Calculated properties

## Ba2ScAuS6 [Fm-3m]
MACE-MPA-0 (machine-learned potential) results
longitudinal speed of sound in a polycrystal: 4.209 km/s
transverse speed of sound in a polycrystal: 1.974 km/s
elastic Debye temperature: 226.9 K

## PdGa [Pm-3m]
PET-OMAD-S (machine-learned potential) results
longitudinal speed of sound in a polycrystal: 4.293 km/s
transverse speed of sound in a polycrystal: 1.772 km/s
elastic Debye temperature: 245.6 K

## YCuO3 [Pm-3m]
SevenNet-0 (machine-learned potential) results
longitudinal speed of sound in a polycrystal: 6.959 km/s
transverse speed of sound in a polycrystal: 3.650 km/s
elastic Debye temperature: 549.2 K

## tetragonal NbFeIr2 [P4/mmm]
PBEsol results
longitudinal speed of sound in a polycrystal: 5.707 km/s
transverse speed of sound in a polycrystal: 3.296 km/s
elastic Debye temperature: 453.9 K

## orthorhombic NiPd3 [Cmmm]
HSE06 results
longitudinal speed of sound in a polycrystal: 4.860 km/s
transverse speed of sound in a polycrystal: 2.509 km/s
elastic Debye temperature: 344.1 K

## Cs2LaRuO6 [Fm-3m]
MACE-MPA-0 (machine-learned potential) results
longitudinal speed of sound in a polycrystal: 4.814 km/s
transverse speed of sound in a polycrystal: 2.476 km/s
elastic Debye temperature: 323.1 K

## cubic MnCr3Pt12 [Im-3m]
MACE-MPA-0 (machine-learned potential) results
longitudinal speed of sound in a polycrystal: 4.641 km/s
transverse speed of sound in a polycrystal: 2.373 km/s
elastic Debye temperature: 320.2 K

## monoclinic CuNbO3 [P21/c]
PBEsol results
longitudinal speed of sound in a polycrystal: 6.455 km/s
transverse speed of sound in a polycrystal: 2.881 km/s
elastic Debye temperature: 436.5 K

## cubic Cs2LiInCl6 [Fm-3m]
PET-OMAD-S (machine-learned potential) results
longitudinal speed of sound in a polycrystal: 3.275 km/s
transverse speed of sound in a polycrystal: 1.836 km/s
elastic Debye temperature: 203.5 K

## cubic Sr3CaO4 [Pm-3m]
rigid-ion Morse (force field) results
longitudinal speed of sound in a polycrystal: 5.530 km/s
transverse speed of sound in a polycrystal: 3.112 km/s
elastic Debye temperature: 407.5 K

## Pd (palladium)
EAM (force field) results
longitudinal speed of sound in a polycrystal: 4.659 km/s
transverse speed of sound in a polycrystal: 2.028 km/s
elastic Debye temperature: 278.2 K
measured: longitudinal speed of sound = 4.599 km/s (298 K, quasi-isotropic), transverse speed of sound = 1900 m/s (fcc), Debye temperature = 275 K (fcc, calorimetric, approximate)

## cubic TaMo15 [Pm-3m]
HSE06 results
longitudinal speed of sound in a polycrystal: 6.610 km/s
transverse speed of sound in a polycrystal: 3.600 km/s
elastic Debye temperature: 479.2 K